{"formula": "Ta15Zn8CuN32 (010) surface", "sg": "C2", "xc": "DFT (r2SCAN)", "surface energy [J/m²]": 1.2}
{"formula": "La16Si11Sb (112) surface", "sg": "P-4", "xc": "DFT (r2SCAN)", "surface energy [J/m²]": 1.0}
{"formula": "InCaI3 (011) surface", "sg": "Cmcm", "xc": "r2SCAN+rVV10", "surface energy [J/m²]": 0.2}
{"formula": "PaGeAs (001) surface", "sg": "I4/mmm", "xc": "DFT (r2SCAN)", "surface energy [J/m²]": 0.8}
{"formula": "ordered Mg0.5Cd0.5Te (001) surface", "sg": "P-4m2", "xc": "r2SCAN+rVV10", "surface energy [J/m²]": 0.5}
{"formula": "AlIn2N3 (116) surface", "sg": "I-4m2", "xc": "r2SCAN+rVV10", "surface energy [J/m²]": 1.9}
{"formula": "LaO3 (010) surface", "sg": "Cmcm", "xc": "DFT (r2SCAN)", "surface energy [J/m²]": 0.3}
{"formula": "TiUNa2O6 (010) surface", "sg": "P2_1/c", "xc": "DFT (r2SCAN)", "surface energy [J/m²]": 0.8}